DFT results

With r²SCAN+rVV10, we obtain for tetragonal (P42/nmc) HfO2 with Yb on 6.25% of the cation sites and compensating vacancies on 1.56% of the O sites (stress-free, one quasi-random Hf30Yb2O63 cell) a volume per cation site of 33.01 Å³.